Computed values

Li2MnSiO4(O2) [P21/m] by HSE06 => formation energy per atom -1.98 eV atom⁻¹